According to ωB97M-V/SMD//B3LYP-D4, the fourth intermediate in the aqueous cleavage of the Si-N bond of Si(NH2)2F-NHSiH3 (a cluster model of silicon nitride) by F⁻ (2 further explicit waters, etchant at 1 mol/L, associative path; at this point: adduct) has a Si-N Wiberg bond order (bond to the leaving group) of 0.39, an intrinsic atomic orbital charge on the central Si of 1.82 e, an intrinsic atomic orbital charge on the leaving N of -0.96 e and a Si-O Wiberg bond order (new bond) of 0.60.
According to ωB97M-V/C-PCM//B3LYP-D4, the aqueous cleavage of the Ti-N bond of Ti(OOH)(OH)2-NHTi(OH)3 (a cluster model of titanium nitride in peroxide) by HCl (3 further explicit waters, etchant at 1 mol/L, its parts already together, a path on which the metal first binds the new group) (remark: this method missed its lab check; includes the metal's uptake of water; the metal may hold too few waters; forms with a further bridge, which can be much lower, were left out) has a Gibbs energy of the reactant complex relative to the separated reactants (25 °C) of -19.9 kJ/mol, a Gibbs energy of the first transition state relative to the separated reactants (Ti-Cl forms, 25 °C) of 9.8 kJ/mol, a Gibbs energy of the intermediate relative to the separated reactants (with the bond whole and a new group other than water on the metal, 25 °C) of -42.7 kJ/mol, a Gibbs energy of the second transition state relative to the separated reactants (Ti-N breaks, 25 °C) of 0.6 kJ/mol and a Gibbs energy of the product complex relative to the separated reactants (25 °C) of -63.3 kJ/mol.
According to harmonic transition-state theory on rev-vdW-DF2, SiClI₂* → SiI₂* + Cl* on Ni/Si-terminated NiSi(111) (remark: this method missed its lab check on barriers) has a log10 of the forward rate constant in s⁻¹ (200 °C) of 10.1, a log10 of the forward rate constant in s⁻¹ (300 °C) of 10.5 and a log10 of the forward rate constant in s⁻¹ (400 °C) of 10.8.
According to optB88-vdW//rev-vdW-DF2, the reaction Rh(C2H4)2(acac)* + O* → Rh(CH3C(O)CHC(CH2)O)(C2H4)2* + OH* on Rh(111) (acac: acetylacetonate) (remark: the same calculation in rev-vdW-DF2 missed its lab check) has an activation barrier from the separately adsorbed reactants of 1.05 eV.
At the LAK on r²SCAN geometries level, SnO₂ (P42/mnm) doped on the O site at an atomic ratio S/(S+O) of 2.08% (1.1×10²¹ cm⁻³) (periodic array of neutral dopants, at the undoped r2SCAN lattice, site symmetry m, no spin-orbit coupling) (remark: not checked against measurements; another form is close in energy, and other methods may prefer it) shows a shift of the conduction band edge on doping (aligned at the host's cores) of 0.111 eV, a spectral weight kept by the conduction band edge of 98 % and a share of the conduction band edge on S of 1.4 %.
At the a collision-limit estimate on CCSD(T)//PBE0-D3(BJ) with Lindemann falloff level, the gas-phase reaction BHF2 → BF2 + H (remark: not checked against measurements) shows a log10 of an upper bound on the rate constant in s⁻¹ (300 °C, in 100 Pa of N2) of -29.0.
According to rev-vdW-DF2, the splitting of the IrF adsorbate into iridium and fluorine adatoms on the silicon-terminated (011) face of IrSi (unit-cell edges b < a < c) (remark: this method missed its lab check; the saddle has no imaginary mode on a rigid slab; an earlier saddle may be higher) has an activation barrier from the adsorbed reactant of 0.52 eV.
At the transition-state theory on HSE06-D3(BJ)//r²SCAN+rVV10 level, trimethylaluminium adsorbed on a-Si₃N₄ with 4.3 NH₂/nm² and 4.3 NH/nm² (1.16 nm² surface unit cell, gas-phase pressure of 10 Pa) (remark: not checked against measurements; one patch of a glass that a learned potential made; the slab has a lower form) shows a log10 of the equilibrium fractional coverage by the intact molecule, ignoring reactions (250 °C) of 0.0.